Calculated properties

According to r²SCAN, praseodymium scandium oxide (PrScO<sub>3</sub>) (space group Pnma) (remark: 4f moments left out) has a net magnetic moment of 0.00 μB/atom.
According to r²SCAN, BaCa4O5 (space group I4/m) has a density of 4.08 g/cm³, an energy above competing phases of 94 meV/atom and a cohesive energy of 5.49 eV/atom.
At the r2SCAN+rVV10 level, the Zn<sub>6</sub>In<sub>5</sub>GaAs<sub>6</sub>Te<sub>6</sub> (-211) surface (space group P1) shows a surface energy of 0.55 J/m2.
At the r2SCAN+rVV10 level, the Ru-Bi compound RuBi<sub>2</sub> (space group Pnnm) shows a volume of 23.7 Å³/atom.
According to DD-RSH-CAM with spin-orbit coupling, ordered AlSb<sub>0.2</sub>As<sub>0.8</sub> (space group I-4) has a computed excess of the least direct gap over the band gap by DD-RSH-CAM of 0.50 eV.
According to vdW-DF3-opt2, Sr<sub>6</sub>Pb<sub>12</sub>(OH)<sub>4</sub>S<sub>15</sub>Br<sub>2</sub> (space group Cm) has a computed band gap of a free layer of 0.66 eV.
According to r²SCAN, low-temperature Ru<sub>2</sub>Ge<sub>3</sub> has a shear modulus of 105 GPa and a Young's modulus of 264 GPa.
According to r2SCAN, from the Fermi surface, Nb3GaSi5 (space group P3121) has a mean plasma frequency of 3.13 eV.
According to HSE06, a neutral vacancy on the oxygen sublattice in magnesium titanium oxide (Mg<sub>6</sub>TiO<sub>8</sub>) (space group Fm-3m) has a change of the net moment by a vacancy of 0.00 μB.
At the r2SCAN+rVV10 level, the InAs<sub>3</sub>O<sub>9</sub> (10-11) surface (space group R-3m) shows a surface energy of 1.03 J/m2.
According to B3LYP, barium thorium tin oxide (Ba<sub>16</sub>ThSn<sub>15</sub>O<sub>48</sub>) (space group Fm-3m) has a computed band gap of 2.79 eV.
At the r2SCAN+rVV10 level, the KLa<sub>2</sub>SbTe<sub>2</sub> (01-11) surface (space group P-3m1) shows a surface energy of 0.61 J/m2.